We ran SevenNet-l3i5 (machine-learned potential) on YAgOSe in R-3m and found that its ΔH_f is -1.9 eV/atom. When Ta4FeRh in P4/mcc is calculated with DFT-HSE06 (remark: doubtful: it includes the strain energy of another functional's geometry), the ΔH_f is -0.1 eV/atom. When WTi2S6 in P-31m is calculated with PET-OMat-S (machine-learned potential), the ΔH_f is -0.9 eV/atom. We ran DFT-PBEsol on BaAu2Si in I4_1/amd and found that its ΔH_f is -0.5 eV/atom.